Computed values

Formula	Space group	Case	Method	Result
FeHf3Ir2	#123	-2.4% biaxial strain in the (001) plane	DFT (LDA)	spin polarization near the Fermi level 13.13 %; highest spin moment of any atom 0.774 μB
pyrite IrO2	-	-	DFT (r2SCAN)	compression modulus 327 GPa